When Pr-doped m-HfO₂ (P21/c), 12.5 cat% Pr, with 3.12% compensating O vacancies (zero stress, one Hf₂₈Pr₄O₆₂ special quasirandom structure (SQS)) is calculated with HSE (remark: not checked against measurements), the average high-frequency dielectric constant ε_∞ is 4.20. When Hf₀.₅Zr₀.₅O₂ in the tetragonal P42/nmc structure with Mg replacing 3.12% of the cations, charge-balanced by vacancies on 1.56% of the O sites (in-plane cell vectors of the polar phase's (001) plane scaled by -1% biaxial strain, own orientation of lowest energy, one special quasi-random Zr₁₆Hf₁₅MgO₆₃ cell) is calculated with DFT-LDA (remark: not checked against measurements), the average high-frequency dielectric constant ε_∞ is 5.32. When tetragonal (P42/nmc) ZrO2 with uncompensated vacancies on 3.12% of the O sites (clamped to the polar phase's (001) plane at 0% biaxial strain, in its own lowest orientation, Zr32O62 cell) is calculated with DFT-LDA (remark: not checked against measurements), the average high-frequency dielectric constant ε_∞ is 6.16. We ran HSE on P42/nmc tetragonal ZrO₂ containing 12.5% titanium on the metal sites (zero stress, one Zr₂₈Ti₄O₆₄ special quasirandom structure (SQS)) (remark: not checked against measurements; the tetragonal cell is distorted, and is tetragonal only on average) and found that its average high-frequency dielectric constant ε_∞ is 4.80. We ran HSE on tetragonal (P42/nmc) ZrO2 with Cd on 9.38% of the cation sites and compensating vacancies on 4.69% of the O sites (stress-free, one quasi-random Zr29Cd3O61 cell) (remark: not checked against measurements; the tetragonal cell is distorted, and is tetragonal only on average) and found that its average high-frequency dielectric constant ε_∞ is 4.64. When tetragonal (P42/nmc) ZrO2 with N on 3.12% of the anion sites and compensating vacancies on 1.56% of the O sites (clamped to the polar phase's (111) plane at -2% biaxial strain, in its own lowest orientation, Zr32O61N2 cell) is calculated with GGA-PBEsol (remark: not checked against measurements; the tetragonal cell is distorted, and is tetragonal only on average), the average high-frequency dielectric constant ε_∞ is 5.68. When HfO₂ in the tetragonal P42/nmc structure with Nd replacing 18.8% of the cations, charge-balanced by vacancies on 4.69% of the O sites (zero stress, one Hf₂₆Nd₆O₆₁ special quasirandom structure (SQS)) is calculated with GGA-PBEsol (remark: not checked against measurements; the tetragonal cell is distorted, and is tetragonal only on average; nearer to cubic than to tetragonal), the average high-frequency dielectric constant ε_∞ is 5.03. We ran r²SCAN on Cd-doped m-Hf₀.₅Zr₀.₅O₂ (P21/c), 6.25 cat% Cd, with 3.12% compensating O vacancies (zero stress, one Hf₁₅Zr₁₅Cd₂O₆₂ special quasirandom structure (SQS)) (remark: not checked against measurements) and found that its average high-frequency dielectric constant ε_∞ is 4.64. We ran HSE on Hf₀.₅Zr₀.₅O₂ in the tetragonal P42/nmc structure with Sm replacing 12.5% of the cations, charge-balanced by vacancies on 3.12% of the O sites (zero stress, one Hf₁₄Zr₁₄Sm₄O₆₂ special quasirandom structure (SQS)) (remark: not checked against measurements; the tetragonal cell is distorted, and is tetragonal only on average; nearer to cubic than to tetragonal) and found that its average high-frequency dielectric constant ε_∞ is 4.50. We ran r²SCAN+rVV10 on ZrO₂ in the tetragonal P42/nmc structure with Gd replacing 6.25% of the cations, charge-balanced by vacancies on 1.56% of the O sites (in-plane cell vectors of the polar phase's (001) plane scaled by +3% biaxial strain, own orientation of lowest energy, one special quasi-random Zr₃₀Gd₂O₆₃ cell) (remark: not checked against measurements; the tetragonal cell is distorted, and is tetragonal only on average) and found that its average high-frequency dielectric constant ε_∞ is 4.82. We ran r²SCAN+rVV10 on Hf₀.₇₅Zr₀.₂₅O₂ in the monoclinic P21/c phase (zero stress, one Hf₂₄Zr₈O₆₄ special quasirandom structure (SQS)) (remark: not checked against measurements) and found that its average high-frequency dielectric constant ε_∞ is 4.66. We ran DFT-LDA on P42/nmc tetragonal ZrO₂ containing 9.38% titanium on the metal sites (zero stress, one Zr₂₉Ti₃O₆₄ special quasirandom structure (SQS)) (remark: not checked against measurements; the cell is held, and may deform if free) and found that its average high-frequency dielectric constant ε_∞ is 5.71. When P21/c HfO₂ co-doped with 12.5% Al on the cation sublattice and 6.25% F on the anion sublattice (zero stress, one Hf₂₈Al₄O₆₀F₄ special quasirandom structure (SQS)) is calculated with GGA-PBEsol (remark: not checked against measurements), the average high-frequency dielectric constant ε_∞ is 4.65. When tetragonal (P42/nmc) HfO2 with Ca on 6.25% of the cation sites and compensating vacancies on 3.12% of the O sites (clamped to the polar phase's (001) plane at -2% biaxial strain, in its own lowest orientation, one quasi-random Hf30Ca2O62 cell) is calculated with DFT-LDA (remark: not checked against measurements; the tetragonal cell is distorted, and is tetragonal only on average), the average high-frequency dielectric constant ε_∞ is 5.06. We ran r²SCAN+rVV10 on HfO₂ in the tetragonal P42/nmc structure with Sc replacing 6.25% of the cations, charge-balanced by vacancies on 1.56% of the O sites (in-plane cell vectors of the polar phase's (111) plane scaled by +2% biaxial strain, own orientation of lowest energy, one special quasi-random Hf₃₀Sc₂O₆₃ cell) (remark: not checked against measurements; the tetragonal cell is distorted, and is tetragonal only on average) and found that its average high-frequency dielectric constant ε_∞ is 4.67. We ran r²SCAN+rVV10 on tetragonal (P42/nmc) HfO2 with uncompensated vacancies on 3.12% of the O sites (clamped to the polar phase's (111) plane at -2% biaxial strain, in its own lowest orientation, Hf32O62 cell) (remark: not checked against measurements; the tetragonal cell is distorted, and is tetragonal only on average) and found that its average high-frequency dielectric constant ε_∞ is 4.97.